formula; space group; functional; remark; total energy minus that of the P31m configuration in which 67% of pairs are unlike [meV per atom]
Mg3SiGe2N6; P31c; PBE+D3(BJ); doubtful: it includes the strain energy of another functional's geometry; 2.960